α-cristobalite SiO2(101) with 4.9 F per nm², etch step (*O)SiF3 + HF(g) + NH3(g) → *OH + NH3(g) + SiF4(g) (HF breaking the last Si-O back bond, with NH3 as the proton's relay; once the site has reacted with 2 HF), 1.63 nm² cell by RPBE//r2SCAN+rVV10 (remark: r2SCAN+rVV10 missed its lab check on barriers; a barrierless path may exist; a higher saddle may lie on the way; the saddle covers only a later part of the step; the saddle covers only part of the step) -> E_a,rev (from adsorbed products) 0.37 eV
amorphous Si3N4 slab bearing 4.3 NH2 and 4.3 NH per square nanometer of surface, etch step (*N)2SiF2 + HCl(g) → (*N)SiClF2 + *NH (HCl breaking the Si-N back bond; once the site has reacted with 1 HF), 1.16 nm² slab cell, reaction at the Si with starting bonds of 1.59 and 1.60 Å to F and 1.71 and 1.73 Å to N, of which the 1.71 Å one is cleaved by rev-vdW-DF2//r2SCAN+rVV10 (remark: r2SCAN+rVV10 missed its lab check on barriers; a higher saddle may lie on the way; its edge-sharing tetrahedra may be unusually reactive; one patch of a glass that a learned potential made; one site of one small amorphous model; the saddle covers only a later part of the step; the saddle covers only part of the step; the saddle may be that of another motion; the surface is metastable, as it has a lower form) -> reverse barrier 0.78 eV
clean (001)-oriented slab of monoclinic HfO2, etch step Cl2(g) → Cl (on 1 Hf and 1 O) + Cl (on 2 Hf), with the surface's Hf-O formed, and Hf-O parted (Cl2 breaking its Cl-Cl bond), lateral cell area of 1.06 nm² by rev-vdW-DF2//r2SCAN+rVV10 (remark: not checked against measurements; a barrierless path may exist; a higher saddle may lie on the way; the saddle covers only a later part of the step; the saddle covers only part of the step; the saddle may be that of another motion; the surface is metastable, as it has a lower form) -> reverse barrier 0.39 eV
Ge(111) with one F bonded to every outermost Ge atom, etch step Cl2(g) → Cl (on a further Ge) + Cl (on a further Ge), with the surface's Ge-Ge and Ge-Ge parted, and Ge-F formed (the first reaction of Cl2 near the Ge-Ge back bond of (*Ge)GeF3; once the site has reacted with 2 F2), lateral cell area of 1.25 nm² by RPBE//r2SCAN+rVV10 (remark: r2SCAN+rVV10 missed its lab check on barriers; a ligand bridges two atoms, which the equation doesn't show; an adsorbed atom starts beneath the surface; another bond may react more easily) -> reverse barrier 1.83 eV